Task: estimate the DFT (r2SCAN) result for TlNbF6 (R-3).
Answer: electronic permittivity by r2SCAN 2.72